Calculated properties

crystal, space group, case, functional, remark, defect formation energy [eV]
AlIn6P4As3, "Cm, no. 8", "V(In)⁰ center (site 5 of 6), 42-atom cell, from the pure elements", MS0, doubtful: it includes the strain energy of another functional's geometry, 3.46
GaZnCuY3Mg3, "P3, no. 143", "C(i)⁰ center, 27-atom cell, from the pure elements", r2SCAN+D3(BJ), -, 0.23